Ge2P2S6 [Pc]
functional: HSE06 hybrid DFT
calculated least direct gap: 2.95 eV

LuGdO3 [Pnma]
functional: r2SCAN+U ΔSCF, scaled to measurement
estimated energy of Ce³⁺'s lowest 4f-5d absorption: 3.66 eV

Y5Si4 [P2_1/c]
functional: r2SCAN meta-GGA
elongation of the equilibrium shape: 1.05
flatness of the equilibrium shape: 1.042
share of the equilibrium shape on its main form of face: 18 %
mean surface energy of the equilibrium shape: 1.24 J/m²
formation energy of a 5 nm particle: -0.608 eV per atom
sphericity of the equilibrium shape: 0.96

MnSb3 [Im-3]
functional: r2SCAN meta-GGA
density: 6.82 g/cm³
cohesive energy: 2.71 eV/atom

In36AgTe17Se18 [Cm]
functional: r2SCAN+rVV10
density: 5.66 g/cm³
energy above competing phases: 42 meV/atom
cohesive energy: 3.13 eV/atom
states at Fermi level: 0.10 per eV per atom

DAG (Al5Dy3O12)
functional: HSE06+D3
remark: 4f levels left out
calculated band gap: 6.3 eV

Al2InN3 [Cmc2_1], (010)-oriented surface
functional: DFT-LDA
ionization potential: 5.7 eV

MnSr7Ba24O32 [R3m]
functional: r2SCAN meta-GGA
bulk modulus: 72 GPa

CuNa4O3 [Cc]
functional: HSE06 hybrid DFT
remark: the magnetic order is undecided
largest atomic moment: 0.66 μB
magnetisation: 0.10 T
lead of parallel spins over the best other order: 0.0 meV per magnetic atom

Sr3Sn2O7 [Cmcm]
functional: HSE06 hybrid DFT
complexity factor of the electrons in HSE06: 1
electron mass in HSE06, in the lightest direction: 0.34 mₑ
electron mass in HSE06, in the heaviest direction: 0.63 mₑ
least vertical distance from the electrons' band to the next, near its edge, in HSE06: 1.77 eV
assured complexity factor of the electrons in HSE06: 1
assured density-of-states mass of the electrons in HSE06: 0.41 mₑ

PbGeB2O6 [R-3], (0001)-oriented surface
functional: r2SCAN meta-GGA
remark: may be polar
surface energy: 1.9 J/m2

AlSiTe [R-3m]
functional: an optimally tuned hybrid with spin-orbit coupling
calculated band gap: 1.8 eV

SnBeAg2SeS3 [Cm]
functional: r2SCAN+rVV10
density: 4.99 g/cm³
energy above competing phases: 71 meV/atom
cohesive energy: 3.68 eV/atom

Ag16Hg8FeSn7Se8S24 [Cm]
functional: r2SCAN+rVV10
formation energy: -0.3 eV/atom

Cu7Ge [Fm-3m], (111)-oriented surface, slab: large
functional: RPBE
remark: relaxed again to a volume 8% larger than its try's
adsorption energy of F by RPBE: -0.11 eV

Cu4Ni15Ta [P4/mmm]
functional: r2SCAN meta-GGA
density: 9.96 g/cm³
energy above competing phases: 44 meV/atom
cohesive energy: 4.69 eV/atom
states at Fermi level: 0.73 per eV per atom

Cr2VC [Cmcm]
functional: r2SCAN meta-GGA
volume: 10 Å³/atom

Ba2CuS3 [Pnma], (111) surface
functional: r2SCAN meta-GGA
surface energy: 0.5 J/m2

CdCuAgSiTe4 [I-4], As atom occupying a Te lattice site
functional: the study of a defect (r2SCAN+rVV10, against HSE06's band edges)
defect's formation energy in mid-gap, under the growth that favours it: 0.65 eV

Ir3Zr5 [P6_3/mcm], (10-12)-oriented surface
functional: r2SCAN meta-GGA
work function: 3.9 eV

Al7Ba2Si [P4mm], (100)-oriented surface
functional: r2SCAN meta-GGA
surface energy: 0.8 J/m2

Al6NbTa [P4/mmm], (113)-oriented surface
functional: r2SCAN meta-GGA
surface energy: 2.0 J/m2

V2GeN [P63/mmc], (10-10) surface
functional: r2SCAN meta-GGA
surface energy: 1.5 J/m2

Sr3Zr4VAs8O32 [C2]
functional: r2SCANh
volume: 14 Å³/atom